Computed values

K3NbO8 in I-42m, tetragonal, +2.4% biaxial strain in the (100) plane; PBEsol; calculated Eg 2.78 eV
ordered In0.25Ga0.5Al0.25P in Pm, monoclinic, +1% uniaxial strain along [001]; HSE06@PBE; calculated Eg 1.98 eV
vacancy-ordered double perovskite Cs2PdBr6 in Fm-3m; r2SCAN; calculated Eg 0.88 eV [expt.: band gap = 1.6 eV]
Mo2ReS6 in P3m1, +3% biaxial strain in the (0001) plane; PBE+D3(BJ); calculated Eg 0.00 eV
MoPt in P-6m2; LDA; calculated Eg 0.00 eV
zincblende BP; PBE0; calculated Eg 2.68 eV [expt.: band gap = 2.1 eV (zincblende, 300 K)]
HfGeSi2O8 in P3m1, at 3 GPa; HSE06@PBE; calculated Eg 6.09 eV
Ru2TiW in P4/mmm, tetragonal, -4.5% biaxial strain in the (001) plane; PBEsol; calculated Eg 0.00 eV
ordered WGe0.5Si1.5 in Cm, monoclinic, +2% uniaxial strain along [001], other dimensions held; PBEsol; calculated Eg 0.00 eV
Pb3Si2Sn3 in P3m1, trigonal, -1% uniaxial strain along [1-100]; HSE06 (remark: doubtful: the step to a band edge, which was taken from another method's bands, may not hold here); calculated Eg 0.00 eV
ordered In0.5Ga0.5Se0.5Te0.5 in Cm, monoclinic, -1.5% biaxial strain in the (100) plane; PBE; calculated Eg 0.00 eV
Al3B5N8 in Pmm2, orthorhombic; HSE06@PBE; calculated Eg 4.27 eV
HgN2Si in Pna21, orthorhombic, at 2.5 GPa; PBE+rVV10L; calculated Eg 0.59 eV
ordered KTa0.5Nb0.5O3 in P4/mmm, tetragonal, +3% uniaxial strain along [100]; PBEsol; calculated Eg 1.56 eV [expt.: unstrained KTa0.5Nb0.5O3 (alloy): band gap = 3.6 eV]
GaAl2As3 in I-4m2, on the lattice of GaAl2P3; PBE; calculated Eg 1.30 eV
SeTeZr in P63mc, hexagonal; vdW-DF-cx; calculated Eg 0.00 eV
AuPd2 in P-3m1, trigonal; PBEsol; calculated Eg 0.00 eV
Mg6WSeO12 in R-3; HSE06@PBE; calculated Eg 4.56 eV
HfNbO6Pb2 in P4/mmm, tetragonal, +1% uniaxial strain along [001], other dimensions held; PBEsol; calculated Eg 0.00 eV
AlAs3In2 in Pm, monoclinic, +2.4% uniaxial strain along [100]; HSE06@PBE; calculated Eg 0.81 eV
orthorhombic-I HfO2; SCAN; calculated Eg 4.45 eV [expt.: HfO2 (phase not stated): band gap = 6.0 eV (gate dielectric)]
CaH2NY in P-6m2, hexagonal; PBE+D3(BJ); calculated Eg 0.00 eV
ordered InGa0.5Al0.5Se3 in R3, rhombohedral, +2% uniaxial strain along [0001]; r2SCAN (remark: doubtful: so small a gap may close between the k-points); calculated Eg 0.03 eV
AsBrK2Li2 in R3m, rhombohedral; PBEsol; calculated Eg 0.32 eV
ordered CdS0.25Se0.75 in Cm, monoclinic; PBE0@PBE; calculated Eg 2.22 eV
FMn7NaO7 in P3m1, trigonal; r2SCAN (remark: not the ground state); calculated Eg 0.00 eV
GeSiO4 in Cmmm, +1% uniaxial strain along [100]; PBE0; calculated Eg 5.63 eV
GeHf2O6 in C222, orthorhombic; HSEsol; calculated Eg 5.91 eV
N2OZr2 in P21/m, monoclinic, +3% biaxial strain in the (001) plane, other dimensions held; PBE0@PBE; calculated Eg 3.04 eV
CNTaW in Pmm2, orthorhombic, -1% biaxial strain in the (001) plane; TPSS; calculated Eg 0.00 eV
Ta4Ru2N3 in C2/m, +1.5% biaxial strain in the (001) plane, other dimensions held; r2SCAN; calculated Eg 0.00 eV
Hf4CrN5 in I4/m; HSE06; calculated Eg 0.00 eV